Simulation summary

According to perturbation theory (PBEsol), KHoS2 (space group P63/mmc) (temperature: 300, carriers: holes, doping: 19) has an electronic relative permittivity ε_el provided to AMSET of 5.1.